Computed values

amorphous indium-gallium oxide (1:5 In:Ga), O atom (bonded to 2 In and 1 Ga; 3.58 Å from the defect) at an O vacancy holding one H (charge +1; as H on metal; the missing O was bonded to 1 In and 3 Ga; nearest metals Ga at 2.0 Å, In at 2.3 Å, Ga at 2.4 Å, Ga at 2.9 Å and In at 3.6 Å) | r²SCAN (remark: such values missed their lab check; a learned potential made the glass) | nuclear quadrupole coupling constant C_Q of ¹⁷O 5.44 MHz | asymmetry ηQ of the quadrupole coupling tensor 0.61
MgPd5P [P4/mmm], (110) top surface, current in that plane and perpendicular to [1-10], single crystal with fully diffuse surfaces | r²SCAN + a Boltzmann size-effect model (remark: not checked against measurements; its bulk resistivity comes from a calculation that missed its lab check) | resistivity of a 5 nm wide square wire at 295 K 21.9 μΩ·cm | resistivity of a 10 nm wide square wire at 295 K 15.6 μΩ·cm | resistivity of a 20 nm wide square wire at 295 K 12.3 μΩ·cm